DFT results

initially bare 4H-SiC(11-20), after adsorbing 7.5 H per nm² (1.07 nm² cell) was studied in r²SCAN+rVV10 (remark: from a provisional projection), where its baseline mean ICOHP per surviving Si–C back bond, prior to modification, surface Si that goes on to bond 1 added H equals -8.50 eV and its final-state average ICOHP of the unbroken back bonds to C of surface Si atoms having 1 added H neighbours equals -7.03 eV.